GW (G0W0@r²SCAN) gives TiO2 (I4/mmm) a calculated min. direct gap of 5.829 eV. In experiments on TiO2 (anatase, I41/amd), the smallest direct gap is 3.5 eV.